Simulation summary

With r2SCAN, we obtain for V2MnIr2Ru (I4mm) (remark: doubtful: it relaxed to a cell whose proportions differ from the given one's by over 8%) a Poisson's ratio (Hill) of 0.350, a polycrystalline longitudinal sound velocity of 5.186 km s⁻¹, a speed of sound (shear waves, polycrystal) of 2.491 km s⁻¹ and an elastic-constant Debye temperature T<sub>D</sub> of 347.2 K.

With PET-OMAD-S (machine-learned potential), we obtain for antifluorite K<sub>2</sub>Se a Poisson's ratio (Hill) of 0.292, a polycrystalline longitudinal sound velocity of 3.336 km s⁻¹, a speed of sound (shear waves, polycrystal) of 1.807 km s⁻¹ and an elastic-constant Debye temperature T<sub>D</sub> of 180.6 K.

Calculations on MnFe3 (Pm-3n) with SevenNet-l3i5 (machine-learned potential) yield a Poisson's ratio (Hill) of 0.288, a polycrystalline longitudinal sound velocity of 6.455 km s⁻¹, a speed of sound (shear waves, polycrystal) of 3.523 km s⁻¹ and an elastic-constant Debye temperature T<sub>D</sub> of 521.2 K.

With r2SCAN, we obtain for Zr<sub>3</sub>ScC (Pm-3m) a Poisson's ratio (Hill) of 0.278, a polycrystalline longitudinal sound velocity of 6.098 km s⁻¹, a speed of sound (shear waves, polycrystal) of 3.379 km s⁻¹ and an elastic-constant Debye temperature T<sub>D</sub> of 412.8 K.

Calculations on MnCoB (Ima2) with PBEsol yield a Poisson's ratio (Hill) of 0.275, a polycrystalline longitudinal sound velocity of 7.638 km s⁻¹, a speed of sound (shear waves, polycrystal) of 4.257 km s⁻¹ and an elastic-constant Debye temperature T<sub>D</sub> of 689.6 K.

Calculations on Ir<sub>4</sub>YCa (F-43m) with PBEsol yield a Poisson's ratio (Hill) of 0.323, a polycrystalline longitudinal sound velocity of 4.676 km s⁻¹, a speed of sound (shear waves, polycrystal) of 2.389 km s⁻¹ and an elastic-constant Debye temperature T<sub>D</sub> of 307.0 K.

With HSE06+D3(BJ), we obtain for CdCaF<sub>2</sub>Cl<sub>2</sub> (P2/m) a Poisson's ratio (Hill) of 0.282.

With PBEsol, we obtain for ZrRuPtZn (Pmmm) a Poisson's ratio (Hill) of 0.327, a polycrystalline longitudinal sound velocity of 5.004 km s⁻¹, a speed of sound (shear waves, polycrystal) of 2.538 km s⁻¹ and an elastic-constant Debye temperature T<sub>D</sub> of 341.2 K.

Calculations on zinc-blende CdTe (F-43m) (at 4 GPa) with PBEsol yield a Poisson's ratio (Hill) of 0.405, a polycrystalline longitudinal sound velocity of 3.477 km s⁻¹, a speed of sound (shear waves, polycrystal) of 1.389 km s⁻¹ and an elastic-constant Debye temperature T<sub>D</sub> of 148.2 K. As measured, CdTe (zincblende, F-43m) at ambient pressure has a Poisson's ratio of 0.41, a longitudinal speed of sound of 3.4 km/s (300 K), a transverse speed of sound of 1.7 km/s (300 K) and a Debye temperature of 160 K (calorimetric, low-temperature limit).

Calculations on FeCo3Ni2Zn2N2 (Fmmm) with PBEsol yield a Poisson's ratio (Hill) of 0.313, a polycrystalline longitudinal sound velocity of 6.111 km s⁻¹, a speed of sound (shear waves, polycrystal) of 3.190 km s⁻¹ and an elastic-constant Debye temperature T<sub>D</sub> of 490.9 K.

With PBEsol, we obtain for AgSeF6 (Fm-3m) a Poisson's ratio (Hill) of 0.379.

Calculations on NbAlCa<sub>2</sub>O<sub>6</sub> (Fm-3m) with MACE-MPA-0 (machine-learned potential) yield a Poisson's ratio (Hill) of 0.268, a polycrystalline longitudinal sound velocity of 8.411 km s⁻¹, a speed of sound (shear waves, polycrystal) of 4.735 km s⁻¹ and an elastic-constant Debye temperature T<sub>D</sub> of 691.6 K.

With PBEsol, we obtain for Al<sub>2</sub>Ir<sub>6</sub>B (Fm-3m) a Poisson's ratio (Hill) of 0.301, a polycrystalline longitudinal sound velocity of 5.318 km s⁻¹, a speed of sound (shear waves, polycrystal) of 2.839 km s⁻¹ and an elastic-constant Debye temperature T<sub>D</sub> of 397.3 K.

Calculations on Ir<sub>3</sub>W<sub>2</sub>Nb (P4/mmm) with PBEsol yield a Poisson's ratio (Hill) of 0.275, a polycrystalline longitudinal sound velocity of 5.443 km s⁻¹, a speed of sound (shear waves, polycrystal) of 3.034 km s⁻¹ and an elastic-constant Debye temperature T<sub>D</sub> of 407.8 K.

With PBEsol, we obtain for Sc<sub>4</sub>P<sub>3</sub>Se (Pm-3m) a Poisson's ratio (Hill) of 0.230, a polycrystalline longitudinal sound velocity of 6.992 km s⁻¹, a speed of sound (shear waves, polycrystal) of 4.139 km s⁻¹ and an elastic-constant Debye temperature T<sub>D</sub> of 517.1 K.

With PBEsol, we obtain for PtAuWV (Pmmm) a Poisson's ratio (Hill) of 0.305, a polycrystalline longitudinal sound velocity of 4.920 km s⁻¹, a speed of sound (shear waves, polycrystal) of 2.604 km s⁻¹ and an elastic-constant Debye temperature T<sub>D</sub> of 352.4 K.